- Sn2S3Te (space group P3m1), uniaxially strained by -1.5% along [1-100]: rMS-RPBEl electronic DOS in a window of about ±0.2 eV centered on the Fermi energy 0.254 states/eV per atom
- MgScPt4Ga2 (space group Amm2), at the lattice parameters of MgScPt4Si2: PBEsol electronic DOS in a window of about ±0.2 eV centered on the Fermi energy 0.332 states/eV per atom